Calculated properties

| Formula | Space group | System | Functional | Remark | Result | observed |
|---|---|---|---|---|---|---|
| Ti₂InTlS₆ | #25 | - | PET-OMat-S (machine-learned potential) | doubtful: it relaxed to a cell whose proportions differ from the given one's by over 8% | lowest optical phonon at the zone centre (negative if imaginary) 19.64 cm⁻¹ | - |
| ordered PbTi₀.₅Hf₀.₅O₃ | #123 | - | DFT (PBEsol) | - | energy of formation -2.50 eV/atom | - |
| InGa₂N₃ | #71 | - | PET-MAD-S 1.6 (machine-learned potential) | - | bulk modulus 224 GPa | - |
| ZrHf₂C₂N | #156 | +2.4% (0001) biaxial strain | PET-OMat-S (machine-learned potential) | - | volume 12.9 Å³/atom | - |
| HgCd₂F₆ | #71 | - | SevenNet-l3i5 (machine-learned potential) | - | volume 14.2 Å³/atom | - |
| CeN | Fm-3m | - | PBEsol+SOC | doubtful: it includes the strain energy of another functional's geometry | energy of formation -1.58 eV/atom | formation enthalpy -78.2 kcal/mol (298 K) |
| alpha-GeTe | - | under uniaxial strain of +1.5% in the [112̄0] direction, other dimensions fixed | DFT-LDA | - | lowest optical phonon at the zone centre (negative if imaginary) 74.38 cm⁻¹ | - |
| Fe₅Mn | #164 | -1.5% (0001) biaxial strain | DFT (PBEsol) | - | net moment 1.87 μB/atom | - |